First-principles data

ordered Sn₀.₂₅Si₀.₇₅O₂ (R3m, no. 160) by HSE06@PBE => calculated VBM–CBM gap 5.16 eV
AlN, uniaxial strain ε = -1.5% along [112̄0] by HSE06@PBE => calculated VBM–CBM gap 5.50 eV; vs experimental value: unstrained AlN (2H, P63mc): band gap = 6.2 eV (direct)